[DFT-r2SCAN] CaCo4Ga8 intermetallic (I4/mmm): calculated VBM–CBM gap = 0.0 eV
[DFT-r2SCAN] TbHoCF2 (P3m1) (remark: 4f levels left out): calculated VBM–CBM gap = 1.4 eV
[DFT-HSE06] rubidium potassium niobium chloride RbKNbCl6 (P-31c): calculated VBM–CBM gap = 1.6 eV
[DFT-HSE06] ordered Sr0.5Ca2.5Mn2GaO8 (Pm): calculated VBM–CBM gap = 0.0 eV
[DFT-r2SCAN] Ca2LaAg2Sn2 intermetallic (R-3m): calculated VBM–CBM gap = 0.0 eV
[DFT-HSE06] lithium lead thorium bromide Li2PbThBr8 (P-1): calculated VBM–CBM gap = 4.3 eV
[DFT-HSE06] cesium cerium promethium selenide Cs2CePm2Se6 (C2/m) (remark: 4f levels left out): calculated VBM–CBM gap = 2.1 eV
[DFT-HSE06] RbNiAsCl6 (P312): calculated VBM–CBM gap = 3.8 eV
[DFT-HSE06] LiBa2Al(CN2)4 (P212121): calculated VBM–CBM gap = 5.4 eV
[DFT-HSE06] cesium thallium iridium bromide CsTl2IrBr8 (P2/m): calculated VBM–CBM gap = 0.0 eV
[DFT-HSE06] zircon-type terbium arsenate (remark: 4f levels left out): calculated VBM–CBM gap = 6.1 eV
[r2SCAN+U] barium plutonium vanadium oxide BaPuV2O8 (C2/m): calculated VBM–CBM gap = 1.9 eV